{"compound": "RbAlSe2O8", "space_group": "P-3m1", "system": "at p = 4 GPa", "method": "optB88-vdW", "electron band mass [m_0]": 0.51}
{"compound": "CaIn2Po4", "space_group": "I422", "method": "TASK", "electron band mass [m_0]": 0.19}
{"compound": "Cu2CdSiSe2Te2", "space_group": "C2", "system": "-3% uniaxial strain parallel to [001]", "method": "GGA-PBEsol", "electron band mass [m_0]": 0.06}
{"compound": "C8H6O2", "space_group": "P21/c", "method": "r²SCAN+D3(BJ)", "remark": "doubtful: two programs disagree under rVV10", "electron band mass [m_0]": 2.68}
{"compound": "corundum-type In2S3", "system": "-0.75% uniaxial strain parallel to [0001]", "method": "HSE06", "electron band mass [m_0]": 0.11}
{"compound": "ordered MoSSe0.5Te0.5", "system": "2D sheet", "method": "MGGAC", "electron band mass [m_0]": 0.57}
{"compound": "In4AlP4Sb", "space_group": "Imm2", "system": "at 2 GPa", "method": "MGGAC", "electron band mass [m_0]": 0.18}
{"compound": "ordered Na0.5Li0.5Sn2Cl5", "space_group": "I422", "method": "GGA-PBEsol", "electron band mass [m_0]": 0.52}
{"compound": "LiYbSe2", "space_group": "R-3m", "system": "with the lattice vectors of LiYbS2", "method": "GGA-PBEsol", "electron band mass [m_0]": 0.31}
{"compound": "C6H8Cl2N2Pd", "space_group": "P2/c", "system": "+1% biaxial strain in the (010) plane", "method": "r²SCAN+rVV10", "electron band mass [m_0]": 1.71}
{"compound": "AgZnPS2O2", "space_group": "C2", "method": "HSE06", "electron band mass [m_0]": 0.33}
{"compound": "BaSrYFeO6", "space_group": "F-43m", "method": "GGA-PBEsol", "remark": "doubtful: the gap is so narrow that the bands may be inverted", "electron band mass [m_0]": 0.76}
{"compound": "PbBi2Te2Se2", "space_group": "P2/m", "system": "+3% uniaxial strain along [100]", "method": "r²SCAN+rVV10", "electron band mass [m_0]": 0.26}
{"compound": "C4H10F4GeS2", "space_group": "P21/c", "method": "r²SCAN+D3(BJ)", "remark": "doubtful", "electron band mass [m_0]": 3.53}
{"compound": "C13H9BrN2O2Te", "space_group": "P21/c", "method": "rVV10", "remark": "doubtful: the result may have an error that comes from the set-up or the analysis", "electron band mass [m_0]": 4.81}
{"compound": "Ba2TlVO6", "space_group": "R-3", "method": "GGA-PBEsol", "electron band mass [m_0]": 0.37}
{"compound": "C6F6", "space_group": "P21/c", "method": "r²SCAN+D3(BJ)", "electron band mass [m_0]": 0.68}
{"compound": "pseudobrookite-type MgTi2O5", "system": "under biaxial strain of +1.6% in the (010) plane", "method": "r²SCAN", "remark": "doubtful", "electron band mass [m_0]": 1.77}
{"compound": "CB4Cl6O", "space_group": "R3m", "method": "BEEF-vdW", "remark": "doubtful: the result may have an error that comes from the set-up or the analysis", "electron band mass [m_0]": 2.97}
{"compound": "monoclinic benzene (C6H6)", "space_group": "P21/c", "system": "-3% biaxial strain in the (001) plane", "method": "rVV10", "electron band mass [m_0]": 1.52}
{"compound": "MgPb3Se2Te2", "space_group": "R3m", "method": "AK13", "remark": "doubtful", "electron band mass [m_0]": 0.33}
{"compound": "Sr2TiPbO6", "space_group": "R-3", "method": "GGA-PBEsol", "electron band mass [m_0]": 0.50}
{"compound": "CS2", "space_group": "P42/mnm", "method": "r²SCAN-L", "electron band mass [m_0]": 1.81}
{"compound": "WSSe", "space_group": "P-6m2", "system": "under biaxial strain of -1% in the (0001) plane", "method": "rev-vdW-DF2", "electron band mass [m_0]": 0.47}
{"compound": "NaSnBr3", "space_group": "P1", "method": "r²SCAN+rVV10", "electron band mass [m_0]": 0.55}
{"compound": "CdZn5S6", "space_group": "R3", "system": "+3% uniaxial strain parallel to [11-20]", "method": "WC", "electron band mass [m_0]": 0.16}
{"compound": "Sr2Ca2AsBiO", "space_group": "I4mm", "method": "r²SCAN", "electron band mass [m_0]": 0.23}
{"compound": "RaSrSTe", "space_group": "Cm", "method": "OFR2", "electron band mass [m_0]": 0.43}
{"compound": "Mg4SnSe5", "space_group": "R-3m", "system": "strained +3.38% in shear between [0001] and [11-20]", "method": "r²SCAN", "remark": "doubtful", "electron band mass [m_0]": 0.29}
{"compound": "ordered NaIn0.5Ga0.5Se2", "space_group": "Amm2", "method": "r²SCAN", "electron band mass [m_0]": 0.19}
{"compound": "C4H5N2O3P", "space_group": "P21/c", "system": "at p = 2 GPa", "method": "HSE06+D3(BJ)", "electron band mass [m_0]": 2.08}
{"compound": "monoclinic CBr4", "space_group": "C2/c", "system": "at 8 GPa", "method": "LDA", "electron band mass [m_0]": 1.47}